Computed values

formula & space group & case & method & mean density of states in a window of roughly ±0.4 eV centred on E$_{F}$ [states/eV per atom] \\
\hline
trigonal Al$_{6}$CuPt$_{3}$ & P3m1 & neutral Pt self-interstitial (Pt$_{\mathrm{i}}$), periodic cell with 40 atoms & HISS & 0.146 \\